Simulation summary

formula, space group, system, method, remark, result
α-GaN, -, "complex formed by a Ge-for-Ga substitution and a Ca-for-Ga substitution (Ge_{Ga}–Ca_{Ga}), charge +1, spin 1/2, about C1 symmetry, nucleus: N with 4 Ga at 1.92 to 1.96 Å, 2.88 Å from the atom with the most spin", r²SCAN on HSE06 geometries, in a test radical the isotropic part was over 25% off the all-electron value, isotropic ¹⁴N hfcc 5.06 MHz; dipolar hyperfine coupling T of ¹⁴N (A∥ = A_iso + 2T) 3.82 MHz
wurtzite AlN, P63mc, "B on Al's site next to Ga on Al's site, charge +1, spin 1/2, about C1 symmetry, nucleus: N with 4 Al at 1.87 to 1.90 Å, 2.9 Å from the atom with the most spin, the higher in isotropic coupling's size of 2 such", hybrid DFT (HSE06), -, isotropic ¹⁴N hfcc 3.64 MHz; dipolar hyperfine coupling T of ¹⁴N (A∥ = A_iso + 2T) 2.23 MHz; ¹⁴N quadrupole coupling constant e²qQ/h 0.10 MHz; Voronoi atomic spin population ρ 0.038 electrons; s-orbital spin population in the atom's PAW sphere 0.002 electrons; PAW-sphere p spin population of the atom 0.028 electrons
cubic BN, -, "complex formed by a Mg-for-B substitution and a C-for-N substitution (Mg_{B}–C_{N}), charge -1, spin 1/2, about C3v symmetry, nucleus: N with 4 B at 1.54 to 1.58 Å, 2.33 Å from the atom with the most spin, mean of 3 alike", r²SCAN on HSE06 geometries, in a test radical the isotropic part was over 25% off the all-electron value, isotropic ¹⁴N hfcc 17.4 MHz; dipolar hyperfine coupling T of ¹⁴N (A∥ = A_iso + 2T) 3.25 MHz
β-Si3N4, #176, "Os-for-Si substitution (Os_{Si}), charge -1, spin 1/2, about Cs symmetry, nucleus: N with 2 Si at 1.67 Å and 1 Os at 1.89 Å, 1.89 Å from the atom with the most spin", PBEsol on HSE06 geometries, -, isotropic ¹⁴N hfcc 6.41 MHz; dipolar hyperfine coupling T of ¹⁴N (A∥ = A_iso + 2T) 2.92 MHz; ¹⁴N quadrupole coupling constant e²qQ/h 0.48 MHz; Voronoi atomic spin population ρ 0.057 electrons